formula; method; remark; terrace diffusion hop rate per path at 25 °C [s⁻¹]; terrace diffusion hop rate per path at 100 °C [s⁻¹]
single zinc adatom at an A-type step, with its square microfacet, on Re(0001); transition-state theory on PBEsol with r2SCAN+rVV10's prefactor; the same calculation in r2SCAN+rVV10 missed its lab check on barriers; 2.6e+10; 6.3e+10